Calculated properties

bare W(110), ordered monolayer of the thiol C11H25NS (R-SH → RS* + ½ H2, R = 11-aminoundecyl) by optB88-vdW on rev-vdW-DF2 geometries (remark: this kind of calculation missed its lab check) => packing density with the lowest energy per molecule among 3.54, 4.04 and 4.72 3.54 molecules/nm²
α-Al2O3(0001), clean to start with, with oxygen replaced by 2 fluorine atoms at 5.1 per nm², recoil ejection of AlF from the surface, kick away from the surface along its normal, on AlF as a whole incl. bridging ligands, 2 Al-O, 2 Al-F and 1 F-Al anchoring bonds, Al 1.70 Å below the topmost atom, 1.37 nm² cell, 0 K by r2SCAN molecular dynamics (remark: not checked against measurements; it passes close to another atom; a weaker kick sends it skimming sideways, and might free it in the end; the threshold for a recoil of one of its atoms alone could be quite different) => minimum recoil energy for the Al to leave as AlF2 15.5 eV
4H-SiC (space group P63mc), beryllium at the silicon position paired with aluminum at the silicon position, 4H polytype, charge -1, spin 1, on the hexagonal site of Si and the hexagonal site of Si, about C1 symmetry, nucleus: Be with 3 C at 1.78 to 1.90 Å, part of the defect, 2.19 Å from the atom with the most spin by r2SCAN on HSE06 geometries (remark: the ground state is unsure) => isotropic part of the beryllium-9 hyperfine coupling tensor 4.63 MHz, axial component b of the beryllium-9 hyperfine tensor (A∥ = A_iso + 2b) 0.66 MHz, integrated spin magnetization in the atom's Voronoi volume 0.097 electrons
cleavage of the B–N bond between B(NH2)(OH) and NHB(NH2)2 by HF (aq), cluster model of BN, 3 additional explicit H₂O, etchant at 1 mol L⁻¹, associative reaction path by DLPNO-CCSD(T)/CBS//B3LYP-D4 plus ωB97M-V/SMD solvation (remark: this method missed its lab check) => ΔG of the reactant complex vs. separated reactants (25 °C) 14.8 kJ mol⁻¹, ΔG_TS1 relative to the sum of the isolated reactants (B–F bond making, T = 25 °C) 41.6 kJ mol⁻¹, ΔG for forming the first intermediate, an adduct, from the separate reactants at 25 °C -14.5 kJ mol⁻¹, second-intermediate free energy referenced to the free reactants (adduct, 25 °C) 18.2 kJ mol⁻¹, Int3 adduct free energy vs. free reactants (25 °C) 3.6 kJ mol⁻¹, ΔG‡ of TS4 (B–N bond scission) measured from the separated reactants at 25 °C 26.9 kJ mol⁻¹
bare Pd(111), ordered monolayer of the thiol C4H10S (R-SH → RS* + ½ H2, R = butyl), 4.36 molecules per nm², 2 per cell by BEEF-vdW on rev-vdW-DF2 geometries (remark: this kind of calculation missed its lab check; r2SCAN+rVV10's magnetism here may be an artefact; such changes were mostly too negative) => coating-induced work function change -1.52 eV
isolated Pd adatom at the A-type step (square microfacet) of Ti(0001) by transition-state theory on RPBE with PBEsol's prefactor (remark: the same calculation in r2SCAN+rVV10 missed its lab check on barriers) => k_hop,down per path (T = 25 °C) 1.1e-05 s⁻¹, k_hop,down per path (T = 100 °C) 0.032 s⁻¹, k_hop,down per path (T = 250 °C) 290 s⁻¹, k_hop,down per path (T = 400 °C) 45000 s⁻¹
polar Pca2_1 ZrO2(001) slab between the N faces of two ZrN(111) electrodes shorted together, 8 cation planes thick, rock-salt ZrN strained to fit the film, single domain, polarization counted from cubic fluorite by TASK on r2SCAN+rVV10 geometries (remark: the same calculation in HSE06 missed its lab check; the electrode is strained by up to 6.2%; an electrode reconstructed; an interface reacted) => n-type Schottky barrier with polarisation pointing away from the interface 2.38 eV, Schottky barrier for electrons ΦBn (P toward the contact) 1.62 eV, hole barrier Φh at the interface with negative bound polarization charge 2.80 eV, hole barrier height for polarization directed toward the interface 3.56 eV
RhAl (space group Pm-3m), interstitial Ar, most stable site, Ar next to 2 Al and 4 Rh by r2SCAN meta-GGA => nearest Ar–Al separation 2.17 Å, nearest Ar–Rh separation 2.23 Å, distance from Ar to the nearest ideal Al lattice site 1.62 Å
polar orthorhombic (Pca21) Hf0.5Zr0.5O2, film orientation (011), biaxial strain +3%, one Hf16Zr16O64 SQS, switching path: uniform, via Pbcm, oxygen through the cation planes by DFT-LDA (remark: the same calculation in r2SCAN+rVV10 missed its lab check; real films switch at far lower fields) => intrinsic coercive field for forward switching, from the steepest slope of the energy path 14.7 MV/cm, theoretical intrinsic coercivity from the steepest slope of the polarization-reversal path, backward 15.2 MV/cm
reaction Si2H6* → 2 SiH3* on Co/Si-terminated CoSi(100) precovered with 0.6 iPr-dad per nm², 1.56 nm² cell, iPr-dad: 1,4-diisopropyl-1,4-diazabutadiene by rev-vdW-DF2 => dTS(Si–Si) of the breaking bond 3.40 Å, absolute value of the transition-state imaginary frequency, frozen slab 158 1/cm, net atomic Bader charges summed over the adsorbate in the transition state 0.09 e, ZPVE correction to the forward barrier height 0.01 eV
BN (space group F-43m), interstitial H next to interstitial H, charge +1, spin 1/2, about C3v symmetry, nucleus: B with 4 N at 1.51 to 1.61 Å and 1 H at 1.57 Å, 1.57 Å from the atom with the most spin, mean of 3 alike by r2SCAN on HSE06 geometries (remark: this charge is never the stable one) => ¹¹B nuclear quadrupole coupling eQV_zz/h -0.73 MHz, integrated spin magnetization in the atom's Voronoi volume 0.006 electrons
atomic B on B-precovered Mo(110) (24.0 B/nm²), periodic surface cell of 1.75 square nanometres by RPBE//rev-vdW-DF2 (remark: the same calculation in rev-vdW-DF2 missed its lab check on clean surfaces; the search may have missed a lower arrangement of the layer; the clean surface's cell may differ in width) => adsorption energy difference from the bare surface (positive if weaker) -1.03 eV
slab of Si(110) whose top-layer atoms are each capped with one H, etch step (*Si)(*SiH)2Si• + ClF3(g) → (*Si)(*SiH)2SiF + ClF2(g) (the dangling bond taking F from ClF3), lateral cell size: 1.25 nm² by r2SCAN+rVV10 (remark: its k-points omit Γ, so the gap may be too wide) => slab HOMO energy vs. vacuum before the reaction step -5.07 eV, lowest unoccupied level of the slab relative to the vacuum level before reaction -3.87 eV
amorphous InGaZnO_x (In/Ga/Zn molar ratio 2/1/2), O atom (bonded to 1 In and 2 Ga; 3.64 Å from the defect) at interstitial H (charge +1; as a hydroxyl; nearest metals In at 2.6 Å, Zn at 2.7 Å, In at 2.7 Å, Ga at 2.7 Å and In at 3.0 Å) by HSE06 on r2SCAN geometries (remark: such values missed their lab check; a learned potential made the glass) => electric quadrupole coupling constant C_Q of the O-17 nucleus 5.42 MHz
GaN(0001), with OH on three in four of the top Ga atoms and H2O on the rest, surface O atom (bonded to H and Ga; accepting an H bond from N, donating an H bond to O; level with the adsorbate-free surface's top heavy atom) beside reacted aniline (turned into C6H8N (with H from the slab, with no bond to the surface)), coverage 0.95 per nm² by r2SCAN on r2SCAN+rVV10 geometries (remark: the slab has an unscreened polarization field; the surface is metastable, as it has a lower form; other products may be lower) => ground-state Bader charge of O -1.32 e, O Bader charge (core-hole state, incl. hole charge) -0.80 e
amorphous In-Ga oxide (In:Ga = 2:1), In atom (bonded to 6 O; 3.19 Å from the defect) at an O vacancy holding two H (charge +2; as one H on metal and a hydroxyl; the missing O was bonded to 1 In and 2 Ga; nearest metals Ga at 2.0 Å, Ga at 2.1 Å, In at 2.4 Å, In at 3.0 Å and Ga at 3.7 Å) by r2SCAN meta-GGA (remark: such values missed their lab check, which had only other elements; a learned potential made the glass; the sign means little, as η is near 1) => ¹¹⁵In nuclear quadrupole coupling constant (C_Q) 263 MHz, EFG asymmetry parameter η 0.97
hydroxylated bixbyite In2O3(111) at a bridging-OH density of 3.4 nm⁻², reaction O-InMe2* + N2O → O-InMe(OMe)* + N2 (oxidant's insertion; following O-H* + InMe3 → O-InMe2* + CH4; the grafted In is bonded to one O and one OH of the surface), computational cell spanning 1.78 nm^2 by r2SCAN+rVV10 => Δμz per cell (z outward, surface after the step minus surface before, any gaseous product removed) 0.03 e Å
monoclinic HfO2 (space group P21/c), strontium at the hafnium position paired with sulfur at the oxygen position, charge -2, on the O site with 3 Hf at 2.04 to 2.14 Å, atom: Hf with 6 O at 2.03 to 2.23 Å and 1 S at 2.42 Å, 2.4 Å from the defect by HSE06 ΔSCF on r2SCAN geometries (remark: such values missed their lab check, which had only other elements; the frozen core may make Hf's shifts 10 to 20% too large) => binding-energy shift of the Hf 4f photoemission peak from its position in the defect-free material -0.69 eV
Si-Ge bond oxidation in an aqueous medium with H2O2 as the oxidizing agent (SiGe represented by a SiF3-Ge(SiH3)3 cluster), 3 additional explicit water molecules, 1 M etchant, stepwise oxidation by PBE0-D3(BJ)/SMD//B3LYP-D4 (remark: this method missed its lab check) => ΔG of the reactant complex vs. separated reactants (25 °C) 34.7 kJ mol⁻¹, ΔG‡(TS1) vs. separated reactants (Si–O formation + H transfer, 25 °C) 30.6 kJ mol⁻¹, ΔGIM relative to the sum of the isolated reactants (adduct intermediate, T = 25 °C) 24.9 kJ mol⁻¹, Gibbs energy at 25 °C of the 2nd TS (forming bond Ge–O, breaking bonds Si–Ge and O–O, one hydrogen transfer) minus that of the separated reactants 44.0 kJ mol⁻¹, Gibbs free energy of the product complex relative to the separated reactants at 25 °C -409.4 kJ mol⁻¹
a-La2O3, reaction La-O + NH3 → La-NH2 + H-O of one molecule with one La-O bond, a single bond of length 2.55 Å selected for low TS energy, target La bound to 6 O, departing O bound to 4 La at 89°, 94° and 122° from the bond by rev-vdW-DF2 on r2SCAN+rVV10 geometries (remark: barely checked against measurements; a learned potential made the glass; other bonds change too; probably about 0.2 eV too low, to judge by coupled cluster on molecules; the search is unsure in glasses with a metal; next to no barrier is left with zero-point energy; the attacked bond doesn't fully break) => barrier to reaction from the molecule's energetically most favourable state beside the bond 0.10 eV
dissociation of adsorbed (CH3)2NNH2 into adsorbed CH3N(CH2)NH2 and H on the Ir(111) surface precovered with 1.9 MeCp ligands per nm², periodic surface cell of 1.61 square nanometres by RPBE//rev-vdW-DF2 (remark: the clean surface's cell may differ in width) => ΔΔE_TS (covered − clean, each vs. gas phase) 0.90 eV
bilayer of α-In2Se3-type In2S3 (fourfold side up) on α-In2Se3-type In2S3 (fourfold side down) midway between AbBcA BaCcB and AbBcA CbAaC stacking, under -2% biaxial strain, stacking listed bottom to top, anions in uppercase by optB86b-vdW (remark: not checked against measurements; a layer's own planes slip at some shifts, so it may keep its form only by symmetry) => ΔE vs. AbBcA BaCcB stacking 19.29 meV per unit cell, interlayer distance between facing atomic planes 3.080 Å
GaAs, niobium at the gallium position, lowest-energy configuration for each charge state by r2SCAN meta-GGA => trap level Et − Ev (+/0) 0.13 eV, pressure coefficient of the (+1/0) transition level relative to the valence band maximum -7 meV/GPa, pressure coefficient of the energy separation from the (+1/0) level up to the CBM 118 meV/GPa
amorphous InGaZnO_x (In/Ga/Zn molar ratio 1/1/4), In atom (bonded to 6 O; 2.70 Å from the defect) at an O vacancy holding two H (charge +2; as one H on metal and a hydroxyl; the missing O was bonded to 2 In and 2 Zn; nearest metals In at 1.9 Å, Zn at 2.1 Å, Zn at 2.2 Å, Ga at 3.1 Å and In at 3.2 Å) by LAK on r2SCAN geometries (remark: such values missed their lab check, which had only other elements; a learned potential made the glass; the sign means little, as η is near 1) => ¹¹⁵In nuclear quadrupole coupling constant (C_Q) 225 MHz